formula & space group & theory & static dielectric constant κ \\
\hline
Cs$_2$MgTiTe$_4$ & I$\bar{4}$2m & r²SCAN & 8 \\